First-principles data

PBE predicts that Sn2CuAu (space group P3m1) ((0001) in-plane biaxial strain of -1.2%) has a density of states within about 0.4 eV of the Fermi level of 0.344 states/eV per atom, an energy relative to the unstrained cell of 3.030 meV/atom and a mean in-plane stress, positive in tension of -1.825 GPa.

PBE gives SrCaNi5Zn5 (space group Cmm2) (+3% uniaxial strain along [100], other dimensions held) a density of states within about 0.4 eV of the Fermi level of 0.604 states/eV per atom, an energy relative to the unstrained cell of 4.897 meV/atom and a uniaxial stress, positive in tension of 3.435 GPa.